Computed values

Within r2SCAN, a Zn atom (bonded to 4 O; 3.57 Å from the defect) at an O vacancy (charge 0; the missing O was bonded to 2 In and 2 Zn; nearest metals In at 1.7 Å, Zn at 1.8 Å, In at 2.4 Å, Ga at 3.0 Å and Zn at 3.5 Å) in InGaZnO4 with an amorphous structure (remark: not checked against measurements; a learned potential made the glass; includes a lasting rearrangement of the glass; with the core hole its sign may differ) is found to have an initial-state chemical shift of the Zn 1s binding energy from its mean in the defect-free film of -0.34 eV and an initial-state ΔBE(Zn 1s) vs. the same atom without the defect of -0.27 eV.